First-principles data

According to r2SCAN+SOC, TiIr2Ga (space group I4/mmm) has a volume of 14.3 Å³ per atom.